DFT results

compound  system  method  remark  lattice thermal conductivity at 300 K (free paths limited by boundaries to 20 nm) [W/(m K)]  lattice thermal conductivity at 300 K (free paths limited by boundaries to 100 nm) [W/(m K)]  lattice thermal conductivity at 300 K (free paths limited by boundaries to 1000 nm) [W/(m K)]
3C-carborundum  substitutional P on the C site, charge +1, defect conc. 1E20 cm-3, w/o free-carrier scattering  HSE06 (partly with r2SCAN force constants) + T-matrix and Boltzmann transport  the same calculation in r2SCAN missed its lab check on dopants that give free carriers; the defect's scattering is probably a little low; may not be converged in the phonon mesh  32.5  78.8  164